With PBEsol ΔSCF on r2SCAN+rVV10 geometries, we obtain for a surface Ti atom (bonded to 6 O; 1.5 Å below the adsorbate-free surface's top heavy atom) beside intact adsorbed MoO2Cl2 on (001)-oriented anatase TiO2 after surface hydroxylation (4.7 × 10¹⁴ terminal OH groups/cm²) (coverage 0.78 per nm²) (remark: its lab check passed, but had no case like this; the real surface's full reconstruction is left out; less sure for a transition metal in a compound) a Ti 2p3/2 core-level shift with respect to the substrate line of -0.13 eV.